First-principles data

When the reaction HCl(g) → HCl(surface, split or whole) on Ge(110) terminated with 1 ML H (one per top Ge atom) and loaded with 1.5 HCl/nm² (surface unit cell of 1.36 nm²) is calculated with r2SCAN+rVV10 (remark: this method missed its lab check on metals; a rebuilt layer, which a real surface needn't reach), the ΔEr averaged over coverage from 0 to this value is -0.30 eV and the mean energy of reaction for raising the coverage from 0.7 per nm² to this value is -0.42 eV.